According to DFT-r2SCAN, Al₂MoTi₈ (C2/m, No. 12) has a states at the Fermi level of 0.65 per eV per atom.
At the r2SCAN+rVV10 level, Ca2LaCu2Ge2 (R-3m) shows a states at the Fermi level of 0.61 per eV per atom.
According to DFT-r2SCAN, AlRu₂Si (Fm3̄m, No. 225) has a states at the Fermi level of 0.40 per eV per atom.
According to DFT-r2SCAN, Zr₂Hf₃Ge₃ (P6₃/mcm, No. 193) has a states at the Fermi level of 0.41 per eV per atom.
According to DFT-r2SCAN, Al₈PdHf₂ (P4/mmm, No. 123) has a states at the Fermi level of 0.36 per eV per atom.
According to DFT-r2SCAN, Pd₆YP₄ (P6̄m2, No. 187) has a states at the Fermi level of 0.36 per eV per atom.
At the DFT-r2SCAN level, Pd₂Ni₂TiZr₂As₄ (Pm, No. 6) shows a states at the Fermi level of 0.12 per eV per atom.
According to r2SCAN+rVV10, NiTeSe₄ (C2/m, No. 12) has a states at the Fermi level of 0.45 per eV per atom.